First-principles data

Zn replacing Ag in AgMg2Ni (space group P4/mmm, No. 123) (1/8 substitution) was studied in PBEsol+DMFT, where its largest lasting moment of a d shell in the paramagnet equals 0.068 μB and its largest instantaneous moment of a d shell equals 0.840 μB.
Within HSE, a neutral Cd vacancy in Cd3O12Sn3W (space group R3, No. 146) (supercell of 38 atoms) is found to have a calculated widest gap near the Fermi level of 2.102 eV, a calculated gap between filled and empty levels of 2.102 eV, a net spin moment of the cell of 2 μB and a largest spin moment on one atom of 0.825 μB.
Within MACE-MPA-0 (machine-learned potential), P replacing Se in Cd2HgS2Se (space group Imm2, No. 44) (1/5 substitution) is found to have a substitution energy of 1.08 eV.
A neutral Ca vacancy in CaGaSc (space group P4/nmm, No. 129) (supercell of 24 atoms) was studied in r²SCAN, where its mean outward shift of the defect site's first shell of neighbours equals -0.003 Å and its largest shift of a host atom equals 0.140 Å.
Within HSE, the (110) surface of Ga2GeSe (space group I-42d) (10.1 Å film) is found to have an ionization potential of 5.17 eV.
Within r²SCAN, neutral Ni on the Co site in CoNi3Si4Zr2 (space group P-4m2, No. 115) (40-atom cell, μ_i = μ_i(pure element)) (remark: doubtful) is found to have a formation energy of -0.17 eV.
Within GGA-PBEsol, a neutral Ge vacancy (site 1 of 3) in ordered Si0.5Ge0.5 (space group P-6m2, No. 187) (supercell of 36 atoms) (remark: doubtful: the moment doesn't fit the electron count, so bands are partly filled on this k-mesh) is found to have a net spin moment of the cell of 0.665 μB and a largest spin moment on one atom of 0.065 μB.
Within r²SCAN+D3(BJ), S replacing O (next to 1 Ta) in O6Ta2V (space group C2/m, No. 12) (1/24 substitution) is found to have a calculated widest gap near the Fermi level of 0.669 eV and a calculated gap between filled and empty levels of 0.669 eV.